DFT results

| formula | symmetry | functional | PBEsol Reuss bulk modulus K$_R$ at 300 K [GPa] | experiment |
|---|---|---|---|---|
| rock-salt CZr | Fm-3m | PBEsol, Reuss's bound at 300 K | 230 | bulk modulus = 220 GPa (single crystal, 298 K) |